At the r²SCAN+rVV10 level, a (001) SrTiO3/LaAlO3 perovskite SL (alternating 3 and 1 cation planes, zero stress) (remark: not checked against measurements) shows an energy measured from the phase-separated perovskites 0.75 SrTiO3 + 0.25 LaAlO3 of 27.9 meV per formula unit.